Computed values

Ag2BeCl4 in Fd-3m; a fit to the RPA's screening (on r2SCAN's bands); inverse screening length μ 1.34 Å⁻¹